crystal  system  method  remark  E_seg at the most stable site (reference: most stable site in bulk Cu, negative = bound) [eV]
Mg solute at the Σ13(510)[001] symmetric tilt grain boundary of fcc Cu  solute coverage 1.02 atoms/nm²  DFT-PBEsol  the same calculation in r2SCAN missed its lab check  -1.07